First-principles data

HSE06+D3 run on ZrS2 (P-3m1) finished: calculated smallest direct band-gap energy Eg,dir = 2.21 eV, crystal density = 4.02 g cm⁻³, energy relative to competing phases = -47 meV/atom; vs measured: density = 3.87 g/cm³ (C6 (CdI2 type), 298 K)
r²SCAN run on Li25Lu6Ir5 (Pmm2) finished: formation enthalpy = -0.27 eV per atom
r2SCAN+rVV10 run on CsAuBr3 (Pm-3m) finished: volume per atom = 30.9 Å^3/atom
r2SCAN+rVV10 run on rhombohedral LaSe₂Tl (R3̄m) finished: DOS effective mass of electrons mde = 3.19 m_e, m*e along the lightest axis = 1.03 m_e, largest principal value of the conduction-band effective mass tensor = 2.16 m_e, energy separation to the next conduction band at the CBM = 0.39 eV, density of states effective mass of holes mdh = 0.37 m_e, effective hole mass mh* along the direction of smallest mass = 0.26 m_e
r2SCAN+rVV10 run on orthorhombic CaO₆SrTi₂ (Pmn2₁), no spin finished: K0 = 178 GPa
r²SCAN run on tetragonal Al₄KNa₃O₁₆Si₄ (I4̄) finished: high-frequency dielectric constant = 2.29, lowest optical phonon frequency ω_opt(Γ) = 52 1/cm, maximum zone-center phonon frequency with LO-TO splitting = 1100 1/cm, average polar-mode frequency ⟨ω⟩ = 162 1/cm
PBEsol run on hexagonal BrLa₂N (P6₃/mmc) finished: λ × mean-squared phonon energy = 91 meV², ω_log = 18.5 meV
a learned potential, on a structure that the potential relaxed and DFT didn't run on orthorhombic H₃NaO₂ (Pna2₁) finished: MLIP-relaxed volume (no DFT relaxation) = 8.77 Å^3/atom, formation energy from a machine-learning potential on its own relaxed structure without DFT relaxation = -1.315 eV per atom, MLP-predicted formation energy with respect to competing phases for a structure relaxed by the MLP only, without DFT = 25 meV/atom; vs measured: H3NaO2 (Pbca): formation enthalpy = -732.7 kJ/mol, or -1.266 eV/atom (298 K)